crystal, space group, system, theory, remark, result
AgCu5Sn2, Pm, +1% biaxial strain in the (010) plane, PBEsol, doubtful, D(E) averaged from about 0.2 eV below to about 0.2 eV above EF 0.281 states/eV per atom
Hf2Ti2VN5, I4/mmm, +1% biaxial strain in the (001) plane, PBEsol, -, D(E) averaged from about 0.2 eV below to about 0.2 eV above EF 0.497 states/eV per atom; energy relative to the unstrained structure 4.187 meV/atom; ⟨σ∥⟩ (tension positive) 6.651 GPa
TiS2, P-3m1, -3% biaxial strain in the (0001) plane, GFN1-xTB (tight binding), doubtful: it relaxed to a cell whose proportions differ from the given one's by over 8%, D(E) averaged from about 0.2 eV below to about 0.2 eV above EF 0.266 states/eV per atom; average electron speed at the Fermi level 1.100 10⁵ m/s; energy relative to the unstrained structure 12.45 meV/atom; ⟨σ∥⟩ (tension positive) -4.225 GPa
Pt₃S₂Se₄, C2/m, C2/m order with 44% unlike pairs, optB88-vdW, doubtful, D(E) averaged from about 0.2 eV below to about 0.2 eV above EF 0.162 states/eV per atom